We ran ωB97M(2)//ωB97M-V on the gas-phase reaction Ir(acac)(cod) + H2 → IrH(cod) + Hacac (acac: acetylacetonato, cod: 1,5-cyclooctadiene) (remark: not checked against measurements; the saddle lies below the separated products; oxidative addition wasn't searched) and found that its one-step enthalpic barrier at 298 K, measured from the isolated reactants is 121.3 kJ/mol.
We ran ωB97M-V//PBE0-D3(BJ) on the gas-phase reaction Lu(OiPr)3 → Lu(OH)(OiPr)2 + propene (remark: not checked against measurements) and found that its one-step activation enthalpy at 298 K is 274.2 kJ/mol, its ΔG‡ (298 K, 1 bar), one step is 278 kJ/mol, its ΔG‡ (500 K, 1 bar), one step is 281 kJ/mol and its ΔG‡ (700 K, 1 bar), one step is 284 kJ/mol.